First-principles data

LAK on r2SCAN geometries gives an O atom (of a hydroxyl; neighbours Zn at 1.97 Å (which has 4 O), In at 2.16 Å (3 O), In at 2.55 Å (6 O); H at 0.968 Å; 0.97 Å from the defect) at interstitial H (charge -1; as a hydroxyl; nearest metals Zn at 2.4 Å, In at 2.6 Å, In at 3.0 Å, Ga at 3.2 Å and Ga at 3.2 Å) in low-density amorphous InGaZnO4 (5.24 g/cm³) (remark: such values missed their lab check; a learned potential made the glass; metals trap two of the electrons, and in HSE06 such forms are almost never as stable as charge +1; includes a lasting rearrangement of the glass) a quadrupole coupling C_Q of ¹⁷O of -7.09 MHz and a field-gradient asymmetry η of 0.38.
B3LYP-D4/C-PCM predicts that the second transition state in the aqueous cleavage of the Ge-O bond of Ge(GeH3)3-OH (a cluster model of germanium) by F⁻ (3 further explicit waters, etchant at 1 mol/L, associative path; at this point: Ge-O breaks and H transfer) has a Ge-O distance (bond to the leaving group) of 2.285 Å and a magnitude of the imaginary frequency of 484 cm-1.